Computed values

Formula, Symmetry, Theory, Density of states within about 0.2 eV of the Fermi level [states/eV per atom], Shear modulus (Hill average) [GPa], Young's modulus (Hill average) [GPa], Elastic constant C11 [GPa], Elastic constant C12 [GPa], Elastic constant C13 [GPa]
Nb3In, #123, HISS, 0.418, 70.57, 185.0, 266.9, 131.5, 115.1